Simulation summary

Formula & Symmetry & System & Theory & Remark & Result \\
\hline
CdAt$_{2}$ & - & neutral At$_{\mathrm{Cd}}$ in a sheet, 36-site supercell & DFT-HSE06 & - & computed HOMO-LUMO gap 1.100 eV; net spin magnetization integrated over the cell 3 Bohr magnetons; largest atomic spin magnetic moment 1.183 Bohr magnetons \\
Mg$_{2}$Si & No. 62 & Cu$_{\mathrm{Mg}}$ (12-fold site), 1-in-16 replacement & optB86b-vdW & doubtful: it includes the strain energy of another functional's geometry & ΔE$_{sub}$ 0.29 eV \\